Simulation summary

In the lab, unstrained HfO2 (amorphous) shows a band gap of 5.7 eV (electron energy loss spectroscopy). HSE06@PBE predicts that ferroelectric orthorhombic hafnium oxide (uniaxially strained by -1% along [100]) has a calculated band gap of 6.29 eV.